{"formula": "niobium in place of an nickel atom in amorphous Ni50Ta50", "case": "mean over sites", "xc": "PBEsol on r2SCAN geometries", "remark": "not checked against measurements; a learned potential made the glass; some hops end in hardly any well; only 1 site gave a value; sites were chosen for an easy hop of the host's atom", "activation barrier for a jump into an adjacent vacant Ni site [eV]": 2.77}